Calculations on tetragonal PbCuS2 [P4/mmm] with DFT-PBEsol yield an average DOS within approximately ±0.2 eV of the Fermi level of 0.528 states/eV per atom and an average Fermi velocity of 5.299 10⁵ m/s. Calculations on Fe2Ir3B [P4332] with DFT-PBE yield an E_f of 0.00 eV atom⁻¹. In experiments on Ni0.75Pt0.25 (alloy) at ambient pressure, the saturation moment per atom is 0.44 μB. With DFT-PBEsol, we obtain for monoclinic PtNi3 [P2/m] (at 4 GPa) a net magnetic moment μ of 0.50 μ_B/atom. Calculations on trigonal Ga3AlIn2N6 [P31m] with HSE06@PBE yield a calculated smallest direct gap of 2.396 eV. Calculations on CsSnI2Br [Imma] (Imma order) with DFT-r2SCAN yield a hole effective mass (harmonic mean over directions) of 0.049 m_e and a relative energy vs. P4/mmm ordering of 3.608 meV/atom. Calculations on EuPbTe2 [R-3m] with PET-OMat-S (machine-learned potential) yield an E_f of -1.04 eV atom⁻¹. Calculations on trigonal W3ReS2Se6 [P3m1] with optB88-vdW yield an average DOS within approximately ±0.4 eV of the Fermi level of 0.250 states/eV per atom. With DFT-HSE06, we obtain for Cd2SeTe [P3m1] (+3% biaxial strain in the (0001) plane, other dimensions held) a calculated smallest direct gap of 0.982 eV. Calculations on hexagonal GeSiO4 [P-6m2] (at 8 GPa) with DFT-r2SCAN yield a lattice constant a of 5.323 Å, a lattice parameter c of 8.686 Å, a volumetric mass density of 2.566 g cm⁻³, a mean NN distance of 1.603 Å, a d_min(Ge–first shell) of 1.682 Å and a d_max from Ge to its first coordination shell of 1.683 Å. Calculations on TaNb3As2Bi2 [Pmm2] with WC (remark: doubtful: it includes the strain energy of another functional's geometry) yield an E_f of -0.13 eV atom⁻¹. With optB88-vdW, we obtain for monoclinic InCu7O4 [C2/m] (+3.6% biaxial strain in the (001) plane, other dimensions held) a hole effective mass (harmonic mean over directions) of 1.501 m_e, an energy relative to the unstrained structure of 17.60 meV/atom and a direction-averaged in-plane stress σ_ip (positive for tension) of 5.011 GPa. Calculations on W3MoS8 [P-6m2] (+4.5% biaxial strain in the (0001) plane, other dimensions held) with PBE+D3(BJ) yield an energy relative to the unstrained structure of 59.21 meV/atom and a direction-averaged in-plane stress σ_ip (positive for tension) of 11.36 GPa.